[RPBE ΔSCF on r2SCAN+rVV10 geometries] bare Co(0001), surface Co atom (bonded to 9 Co, and to C and O of the adsorbate; 0.1 Å above the adsorbate-free surface's top heavy atom) beside the adsorbed product of the step OMe* → H2C=O* + H* (earlier: OMe is adsorbed alone), coverage 1.19 per nm² (remark: its calibration, in a metal, may not carry over; the product may have lower forms; about the mean of a spin-split line): binding energy of the Co 2p3/2 photoemission line (zero at the Fermi level, calibrated using one measured line) = 778.28 eV